First-principles data

Q: What does DFT (PBEsol) give for Ga3InNAs3 in Amm2?
A: The isotropic aggregate VS is 1.975 km/s and the Debye temperature ΘD from the average sound velocity is 240.7 K.

Q: What does DFT (r2SCAN) give for In3Ga4PAs6 in Cm, No. 8?
A: The lowest ω_opt(Γ) (< 0 if imaginary) is 49.64 cm-1.

Q: What does r2SCAN+D3(BJ) give for AsSeCl in P3m1 (remark: without LO-TO splitting)?
A: The maximum zone-center phonon frequency (no LO-TO splitting) is 283 cm-1.

Task: estimate the RS-DDH result for YIn4GaN6 in C2/m, No. 12.
Answer: theoretical band gap 0.90 eV